Calculated properties

crystal & symmetry & system & method & remark & result \\
\hline
Si2N2O & Cmc21 & Mn on Si's site, charge +1, spin 1, about C1 symmetry, nucleus: Si with 1 O at 1.61 Å and 3 N at 1.71 to 1.77 Å, 3.07 Å from the atom with the most spin, mean of 2 alike & DD-PBE0 on HSE06 geometries & - & net spin on the atom (in its Voronoi cell) 0.008 electrons \\
monoclinic HfO2 & P21/c & Sr on Hf's site next to interstitial H, charge 0, spin 1/2, about C1 symmetry, nucleus: Hf with 7 O at 1.97 to 2.32 Å, 2.1 Å from the atom with the most spin & DD-PBE0 on HSE06 geometries & this charge is never the stable one & net spin on the atom (in its Voronoi cell) -0.012 electrons \\
ordered Hf$_{0.5}$Zr$_{0.5}$O$_2$ & Pc & $\mathrm{Ti_{Hf}}$–$\mathrm{La_{Zr}}$ center, polar orthorhombic phase, Hf and Zr in alternate (001) planes, charge 0, spin 1/2, about C1 symmetry, nucleus: Hf with 7 O at 2.01 to 2.32 Å, 2.14 Å from the atom with the most spin & PBEsol on HSE06 geometries & a lower, rearranged state exists & net spin on the atom (in its Voronoi cell) 0.000 electrons \\
AlN & - & $\mathrm{Zn_{Al}}$–$\mathrm{Si_{Al}}$ center, charge +1, spin 1/2, about C1 symmetry, nucleus: Si with 4 N at 1.74 to 1.79 Å, part of the defect, 3.76 Å from the atom with the most spin & PBEsol on HSE06 geometries & - & net spin on the atom (in its Voronoi cell) 0.000 electrons \\
Si & - & $\mathrm{Pt_{Si}}$–$\mathrm{In_{Si}}$ center, charge 0, spin 1/2, about Cs symmetry, nucleus: Si with 4 Si at 2.34 to 2.36 Å, 6.13 Å from the atom with the most spin, mean of 2 alike & PBEsol on HSE06 geometries & - & net spin on the atom (in its Voronoi cell) 0.033 electrons \\
monoclinic Ga$_2$O$_3$ & - & $\mathrm{V_{Ga}}$–$\mathrm{Hf_{Ga}}$ center, charge 0, spin 1, on the Ga site with 4 O at a mean 1.84 Å and the Ga site with 4 O at a mean 1.84 Å, about C2h symmetry, nucleus: Hf with 6 O at 2.06 Å, part of the defect, 3.68 Å from the atom with the most spin & r2SCAN on HSE06 geometries & - & net spin on the atom (in its Voronoi cell) -0.001 electrons \\
anatase TiO2 & I41/amd & Ni on Ti's site, charge +1, spin 1/2, about Cs symmetry, nucleus: Ti with 6 O at 1.93 to 1.98 Å, 5.55 Å from the atom with the most spin & DD-PBE0 on HSE06 geometries & a lower, rearranged state exists & net spin on the atom (in its Voronoi cell) -0.002 electrons \\
hafnon (HfSiO$_4$) & - & $\mathrm{V_{O}}$–$\mathrm{Si_{Hf}}$ center, charge -1, spin 1/2, about C1 symmetry, nucleus: Hf with 7 O at 2.06 to 2.32 Å, 3.92 Å from the atom with the most spin & r2SCAN on HSE06 geometries & - & net spin on the atom (in its Voronoi cell) 0.013 electrons \\
InP & - & $\mathrm{P_{In}}$–$\mathrm{N_{P}}$ center, charge +1, spin 1/2, about C3v symmetry, nucleus: In with 4 P at 2.55 to 2.56 Å, 4.43 Å from the atom with the most spin, mean of 3 alike & HSE06 & this charge is never the stable one & net spin on the atom (in its Voronoi cell) -0.001 electrons; net p spin on the atom (in its PAW sphere) -0.001 electrons \\
GaAs & - & $\mathrm{Pt_{Ga}}$ defect, charge -2, spin 1/2, about Cs symmetry, nucleus: As with 1 Pt at 2.42 Å and 3 Ga at 2.43 to 2.44 Å, 2.42 Å from the atom with the most spin & DD-PBE0 on HSE06 geometries & - & net spin on the atom (in its Voronoi cell) 0.162 electrons \\
m-ZrO$_2$ & - & $\mathrm{Ga_{Zr}}$–$\mathrm{C_{O}}$ center, charge +2, spin 1/2, on the O site with 3 Zr at a mean 2.09 Å, about C1 symmetry, nucleus: C with 2 O at 1.34 Å, 1 Ga at 1.90 Å and 1 Zr at 2.68 Å, part of the defect and with the most spin & r2SCAN on HSE06 geometries & - & net spin on the atom (in its Voronoi cell) 0.475 electrons \\
hexagonal La$_2$O$_3$ & - & $\mathrm{V_{O}}$–$\mathrm{Si_{La}}$ center, charge 0, spin 1/2, on the O site with 4 La at a mean 2.39 Å, about Cs symmetry, nucleus: La with 7 O at 2.36 to 2.77 Å, 3.99 Å from the atom with the most spin, mean of 2 alike & HSE06 & this charge is never the stable one & net spin on the atom (in its Voronoi cell) 0.002 electrons; net d spin on the atom (in its PAW sphere) 0.001 electrons \\
beta-Si3N4 & P63/m & Hg on Si's site, charge +1, spin 3/2, about C1 symmetry, nucleus: Hg with 4 N at 2.04 to 2.15 Å, part of the defect, 2.13 Å from the atom with the most spin & DD-PBE0 on HSE06 geometries & the ground state is unsure & net spin on the atom (in its Voronoi cell) 0.132 electrons \\
4H-SiC & - & $\mathrm{Cd_{Si}}$ defect, 4H polytype, charge 0, spin 1, on the hexagonal site of Si, about Cs symmetry, nucleus: C with 4 Si at 1.88 to 1.89 Å, 2.89 Å from the atom with the most spin, mean of 2 alike & r2SCAN on HSE06 geometries & - & net spin on the atom (in its Voronoi cell) 0.074 electrons \\
MgO & - & $\mathrm{V_{Mg}}$–$\mathrm{F_{O}}$ center, charge 0, spin 1/2, about C4v symmetry, nucleus: F with 5 Mg at 2.07 to 2.18 Å, part of the defect, 4.31 Å from the atom with the most spin & PBEsol on HSE06 geometries & HSE06, which gave the structure, may spread the hole too far & net spin on the atom (in its Voronoi cell) 0.000 electrons \\
cubic carbon & Fd-3m, cubic & substitutional Mn atom, charge +1, spin 1, about C3v symmetry, nucleus: C with 4 C at 1.54 Å, 3.56 Å from the atom with the most spin, mean of 6 alike & r2SCAN on HSE06 geometries & - & net spin on the atom (in its Voronoi cell) 0.000 electrons \\
GaP & - & $\mathrm{Zn_{Ga}}$–$\mathrm{O_{P}}$ center, charge -1, spin 1/2, about Cs symmetry, nucleus: Ga with 4 P at 2.35 to 2.37 Å, 3.92 Å from the atom with the most spin, mean of 2 alike & HSE06 & this charge is never the stable one & net spin on the atom (in its Voronoi cell) 0.027 electrons; net s spin on the atom (in its PAW sphere) 0.009 electrons; net p spin on the atom (in its PAW sphere) 0.010 electrons; net d spin on the atom (in its PAW sphere) 0.004 electrons \\
alpha-Al2O3 & R-3c & Y on Al's site next to Zr on Al's site, charge 0, spin 1/2, about C3 symmetry, nucleus: Zr with 6 O at 2.05 to 2.16 Å, part of the defect and with the most spin & PBEsol on HSE06 geometries & - & net spin on the atom (in its Voronoi cell) 0.540 electrons \\
zinc-blende Si$_{0.5}$Ge$_{0.5}$ & F-43m & $\mathrm{Au_{Si}}$ defect, an ordered alloy, charge +1, spin 1, about C1 symmetry, nucleus: Ge with 3 Si at 2.39 to 2.40 Å and 1 Au at 2.50 Å, 2.5 Å from the atom with the most spin & r2SCAN on HSE06 geometries & the ground state is unsure & net spin on the atom (in its Voronoi cell) 0.236 electrons \\
rutile SnO$_2$ & - & $\mathrm{N_{O}}$–$\mathrm{In_{Sn}}$ center, charge +3, spin 1/2, about C1 symmetry, nucleus: Sn with 6 O at 2.00 to 2.24 Å, 3.16 Å from the atom with the most spin & r2SCAN on HSE06 geometries & - & net spin on the atom (in its Voronoi cell) 0.012 electrons \\
tetragonal TiSrO$_3$ & - & $\mathrm{Co_{Ti}}$ defect, charge -1, spin 2, about C1 symmetry, nucleus: Ti with 6 O at 1.84 to 2.04 Å, 3.87 Å from the atom with the most spin, mean of 3 alike & DD-PBE0 on HSE06 geometries & the ground state is unsure; some of the distortion may be the host's own & net spin on the atom (in its Voronoi cell) 0.013 electrons \\
ZnGaInO$_4$ & P2/m & $\mathrm{Zn_{Ga}}$–$\mathrm{Li_{Zn}}$ center, Ga and Zn ordered in rows, charge +1, spin 3/2, about C1 symmetry, nucleus: Zn with 5 O at 1.94 to 2.20 Å, part of the defect, 5.18 Å from the atom with the most spin & r2SCAN on HSE06 geometries & - & net spin on the atom (in its Voronoi cell) 0.016 electrons \\